First-principles data

We ran LAK ΔSCF on r2SCAN geometries on a Zn atom (neighbours O at 1.91, 2.01, 2.10 and 2.11 Å; nearest metal Ga at 3.14 Å) in amorphous Ga-Zn-O with Ga:Zn = 1:1 (defect-free, melt-quenched sample 6) (remark: not checked against measurements; a learned potential made the glass) and found that its zinc 2p core-level binding energy minus its mean value in the film without defects is 0.32 eV.

We ran LC-ωPBE-D3(BJ)/SMD//B3LYP-D4 on Si-N bond scission by aqueous H3PO4 in SiF3-N(SiH3)2 (a model cluster for Si3N4) (no additional explicit waters, 1 M etchant, associative pathway) (remark: this method missed its lab check) and found that its Gibbs energy change ΔG for forming the prereaction complex from the separated reactants at 25 °C is 28.0 kJ mol⁻¹, its Gibbs energy of activation Δ‡G for TS1 measured from the isolated reactants (formation of the Si-O bond, 25 °C) is 31.2 kJ mol⁻¹, its relative Gibbs energy of intermediate 1 (adduct, 25 °C, separated reactants = 0) is 21.8 kJ mol⁻¹, its G(TS2) − G(separated reactants) for H transfer at 25 °C is 35.0 kJ mol⁻¹, its G_rel of intermediate 2 (adduct, 25 °C, reference: reactants at infinite separation) is 9.0 kJ mol⁻¹ and its Gibbs free energy change from the isolated reactants to transition state 3 (silicon–nitrogen bond scission) at 25 °C is 26.6 kJ mol⁻¹.

When interstitial Cl diffusion in RuO2 (P42/mnm, No. 136) (parallel to [001], the direction of highest diffusivity, in Cl2 gas at 1 bar, treated as a dilute solid solution with no compound phases, at equilibrium Cl replaces one O and pushes it off its site) is calculated with r2SCAN + harmonic transition-state theory (remark: not checked against measurements; run without spin, though r2SCAN would give the crystal moments; one saddle of the network is mostly a move of host atoms, with an assumed prefactor; an unconverged hop may be higher; reaching this path from the most stable site may cost more), the log10 P (permeability in atoms/m/s, T = 100 °C) is -66.3, the log10 P (permeability in atoms/m/s, T = 400 °C) is -29.0 and the log10 P (permeability in atoms/m/s, T = 800 °C) is -11.7.

When BP:Sn (F-43m, N_Sn = 6.7×10²⁰ cm⁻³, 1.56% of B sites) (non-SOC calculation, ordered array of neutral impurities, host at its undoped r2SCAN lattice constants) is calculated with HSE06 on r2SCAN geometries (remark: not checked against measurements), the εF − εc is 0.178 eV.

We ran LAK on r2SCAN geometries on an In atom (with a share of the trapped electrons; neighbours O at 2.21, 2.22, 2.23, 2.27 and 2.46 Å; nearest metal Ga at 3.02 Å; 5.73 Å from the defect) at an O vacancy holding one H (charge -1; as H on metal; the missing O was bonded to 2 In and 2 Zn; nearest metals Zn at 1.8 Å, Zn at 1.9 Å, In at 2.4 Å, In at 3.1 Å and Zn at 3.5 Å) in amorphous mixed oxide of indium, gallium and zinc in the atomic proportions 2:1:3 (remark: such values missed their lab check, which had only other elements; a learned potential made the glass; the structure isn't a minimum in HSE06; it may ionize in a larger cell; metals trap two of the electrons, and in HSE06 such forms are almost never as stable as charge +1) and found that its ¹¹⁵In NMR quadrupolar coupling parameter C_Q is 165 MHz and its quadrupolar asymmetry parameter ηQ is 0.17.

We ran HSE06 on r2SCAN geometries on a Ga atom (bonded to 4 O; 3.81 Å from the defect) at an O vacancy (charge +2; the missing O was bonded to 3 In and 1 Ga; nearest metals In at 2.2 Å, Ga at 2.2 Å, In at 2.3 Å, In at 2.5 Å and In at 3.3 Å) in amorphous In-Ga-O with In:Ga = 3:1 (remark: such values missed their lab check; a learned potential made the glass; the structure isn't a minimum in HSE06) and found that its ⁷¹Ga quadrupolar coupling constant C_Q is 13.7 MHz.

We ran r2SCAN with half a core hole on the mean spectrum of 8 random O atoms in amorphous In-Zn-O with In:Zn = 5:1 (melt-quench model no. 6, without defects, 1 eV smearing, energy calibration from the experimental ZnO peak position) (remark: not checked against measurements; a learned potential made the glass) and found that its σ_peak (O K-edge absorption, 1st of 2 peaks) is 1.12 Mb and its peak absorption cross section at the oxygen K edge (2nd peak out of 2) is 0.87 Mb.

We ran HSE06 on r2SCAN+rVV10 geometries on layered hexagonal (held flat) AlN with Mg on 25% of the cation sites and Hf on 25% of the cation sites, with the dopants filling whole columns along c (Al24Mg12Hf12N48 supercell, zero stress) (remark: not checked against measurements) and found that its E_VBM − E_VBM(wurtzite), aligned at the anions is 0.77 eV and its conduction band minimum relative to that of the wurtzite phase, anion-aligned is -0.18 eV.

When an In atom (bonded to 5 O; 3.38 Å from the defect) at an O vacancy (charge +2; the missing O was bonded to 3 In; nearest metals In at 2.3 Å, In at 2.4 Å, In at 2.5 Å, Zn at 3.2 Å and In at 3.4 Å) in amorphous In-Ga-Zn oxide (In:Ga:Zn = 2:1:2) is calculated with DFT-r2SCAN (remark: such values missed their lab check, which had only other elements; a learned potential made the glass; includes a lasting rearrangement of the glass), the ¹¹⁵In NMR quadrupolar coupling parameter C_Q is -289 MHz and the quadrupolar asymmetry parameter ηQ is 0.43.

We ran r2SCAN on HSE06 geometries on the Cl_O–Li_Ga center in β-Ga2O3 (charge 0, spin 1/2, on the Ga site with 4 O at a mean 1.84 Å and the O site with 3 Ga at a mean 1.91 Å, about C1 symmetry, nucleus: Ga with 4 O at 1.83 to 1.86 Å, 3.22 Å from the atom with the most spin) and found that its spin-up minus spin-down electron count in the atom's Voronoi cell is -0.003 electrons.

When an In atom (bonded to 3 C, and to O of the surface) of intact adsorbed InMe3 on bare monoclinic ZrO2(-111) (coverage 0.75 per nm²) is calculated with r2SCAN on r2SCAN+rVV10 geometries, the Q_Bader of In (ground state) is 1.34 e, the atoms-in-molecules (AIM) charge on In with the core vacancy present and its charge counted is 1.71 e and the ΔN_Bader of the adsorbate (core-hole state minus ground state, overestimates charge transfer) is 0.18.

We ran HISS on the V_O–V_O center in α-Al2O3 (total magnetic moment 1 μB for q = +3 and 0 μB for q = +2) (remark: one charge is never the lowest (negative U); a lower electronic state was found; the pair isn't bound at some charges; such values missed their lab check) and found that its ΔE_rel at q = +3, initial geometry q = +2 is 1.49 eV, its Huang–Rhys factor in charge state +3, starting from the geometry of charge state +2 is 26, its ħΩ (charge +3, +3/+2 configuration coordinate) is 49 meV, its ΔE_rel at q = +2, initial geometry q = +3 is 1.45 eV, its Huang–Rhys factor in charge state +2, starting from the geometry of charge state +3 is 24 and its ħΩ (charge +2, +3/+2 configuration coordinate) is 52 meV.